{"compound": "Ga4BN4As", "space_group": "R3m", "system": "at 4 GPa", "method": "r²SCAN+rVV10", "near-Fermi-level density of states (DOS, window half-width ≈ 0.2 eV) [states/eV per atom]": 0.114}
{"compound": "Fe3CoPt2Ni2", "space_group": "Pmmm", "system": "+1.5% uniaxial strain along [100]", "method": "r²SCAN", "near-Fermi-level density of states (DOS, window half-width ≈ 0.2 eV) [states/eV per atom]": 0.531, "spin polarization near the Fermi level [%]": -44.52, "highest spin magnetic moment among all atomic sites [Bohr magnetons]": 3.101}
{"compound": "HgInAs", "space_group": "C2/m", "system": "+2.4% uniaxial strain along [001]", "method": "LDA", "near-Fermi-level density of states (DOS, window half-width ≈ 0.2 eV) [states/eV per atom]": 0.342}
{"compound": "ScHfAu4Si2", "space_group": "Amm2", "method": "r²SCAN", "near-Fermi-level density of states (DOS, window half-width ≈ 0.2 eV) [states/eV per atom]": 0.266, "polycrystalline shear modulus in the Voigt-Reuss-Hill approximation [GPa]": 45.47, "Young's modulus E in the Hill approximation [GPa]": 123.8, "Poisson's ratio (Voigt–Reuss–Hill average)": 0.361, "longitudinal wave velocity of the polycrystalline aggregate [km/s]": 4.061, "transverse acoustic velocity v_T in polycrystalline form [km/s]": 1.891}